Simulation summary

- Au$_{2}$Ni (C2/m, no. 12), at p = 16 GPa: r²SCAN total magnetic moment per atom 0.2 μB/atom
- ZnBa$_{2}$SeO$_{6}$ (Fm$\bar{3}$m, no. 225), ε_[001] = +2.4%, uniaxial: HSEsol calculated electronic band gap 1.0 eV
- Ag2Al5 (C2/m): r²SCAN near-Fermi-level density of states (DOS, window half-width ≈ 0.2 eV) 0.354 states/eV per atom
- TlPtF3 (Pm-3m): HSE06 (remark: without LO-TO splitting) top zone-centre optical mode 400 cm^-1
- W$_{2}$NbTa$_{3}$C$_{3}$ (P3m1, no. 156), P3m1 site ordering, fraction of unlike pairs = 12%: LDA calculated electronic band gap 0.0 eV
- Pd$_{2}$CeCaAs$_{2}$ (Pmma, no. 51), under uniaxial strain of -2.4% in the [001] direction, other dimensions fixed: r²SCAN total magnetic moment per atom 0.1 μB/atom
- Ni$_{3}$Pt$_{2}$Co$_{2}$ (Cmmm, no. 65): EAM (force field) (remark: without LO-TO splitting) top zone-centre optical mode 339 cm^-1
- Ga$_{8}$P$_{2}$As$_{4}$BiSb (I$\bar{4}$2m, no. 121): r²SCAN unit-cell parameter a 5.751 Å, c-axis lattice parameter 23.04 Å, mass density 5.449 g/cc, mean NN distance 2.466 Å
- Mn$_{3}$TaZr$_{2}$ (P4/mmm, no. 123): PBEsol atomic volume 15 Å3/atom
- Sn8S4SeTe3 (C2/m), +1% uniaxial strain along [001]: MACE-MPA-0 (machine-learned potential) total energy per atom referenced to zero strain 0.306 meV per atom, uniaxial stress σ (positive in tension) 0.353 GPa
- Pd$_{3}$Co (R$\bar{3}$m, no. 166), at p = 5 GPa: PBEsol+DMFT largest paramagnetic-state d-shell local moment at long times 1.808 Bohr magnetons, largest instantaneous d-shell magnetic moment 2.027 Bohr magnetons, mass enhancement m*/m 3.202
- Ag2AlInS2Te2 (C2): r²SCAN CBM effective mass 0.16 m_0
- C$_{46}$H$_{54}$Si$_{2}$ (P$\bar{1}$, no. 2): non-SCC DFTB+LJ (tight binding) (remark: doubtful) reciprocal of the direction-averaged inverse hole effective mass 3.966 m_0
- Sn$_{2}$MoS$_{2}$Se$_{4}$ (C2/m, no. 12): r2SCAN+rVV10 formation enthalpy -0.5 eV atom⁻¹
- PdBaO$_{3}$ (P6$_{3}$/mmc, no. 194): MACE-MPA-0 (machine-learned potential) (remark: doubtful: the cell is unstable against strain in DFT) elastic constant C$_{11}$ 121.7 GPa, elastic constant C$_{12}$ 51.60 GPa, elastic constant C$_{13}$ 21.66 GPa, elastic constant C$_{33}$ 131.0 GPa, elastic constant C$_{44}$ -18.93 GPa
- Pb5CdSn2S8 (Cm): LDA (remark: doubtful) CBM effective mass 0.19 m_0
- BaLa2O2 (I4/mmm): PBEsol minimum optical phonon frequency ω$_{min}$ at the Γ point (imaginary modes negative) 22.04 cm^-1
- cubic Heusler Mn$_{3}$Ge: LDA atomic volume 11 Å3/atom
- Al$_{2}$NiIrCo$_{4}$ (Cmmm, no. 65): LDA total magnetic moment per atom 0.3 μB/atom
- Hg2Mn2STe3 (Pmmm): PBEsol atomic volume 24 Å3/atom
- PtSn$_{2}$S$_{3}$Se$_{3}$ (P3m1, no. 156), +1.6% (0001) biaxial strain: MACE-MPA-0+D3(BJ) (machine-learned potential) atomic volume 23 Å3/atom
- Mn5Co6In (Cmmm): PBEsol total magnetic moment per atom 1.7 μB/atom
- LuGeSi (Cmcm, no. 63): HSE06 calculated electronic band gap 0.0 eV
- B$_{5}$AlN$_{4}$P$_{2}$ (R3, no. 146), -1% (0001) biaxial strain: PBEsol reciprocal of the direction-averaged inverse hole effective mass 0.750 m_0, total energy per atom referenced to zero strain 3.594 meV per atom, ⟨σ$_{∥}$⟩ (tension positive) -6.651 GPa